{"formula": "MgSc3In2", "case": "(10-10) film, about 9 Å thick ({211} on the underlying cubic axes), with Ga for the outermost In", "xc": "DFT (PBEsol)", "electronic DOS in a window of about ±0.2 eV centered on the Fermi energy [states/eV per atom]": 1.066}
{"formula": "monoclinic In2Mg5Sn2", "sg": "C2/m", "case": "(001) surface plane, t_film = 18.5 Å", "xc": "DFT (r2SCAN)", "electronic DOS in a window of about ±0.2 eV centered on the Fermi energy [states/eV per atom]": 0.346}
{"formula": "tetragonal FeNb2Pd", "sg": "P4/mmm", "case": "(110) surface plane, t_film = 4.0 Å", "xc": "HISS", "electronic DOS in a window of about ±0.2 eV centered on the Fermi energy [states/eV per atom]": 0.660}
{"formula": "rhombohedral Nb2Ni6Ta5", "sg": "R-3m", "case": "(10-11) surface plane, t_film = 12.5 Å", "xc": "mBEEF", "electronic DOS in a window of about ±0.2 eV centered on the Fermi energy [states/eV per atom]": 1.054}